Within vdW-DF-cx, Zn₂MgO₃ in P3m1, trigonal (-0.75% isotropic strain within the (0001) plane) (remark: without LO-TO splitting) is found to have a highest Γ-point phonon frequency of 603 1/cm.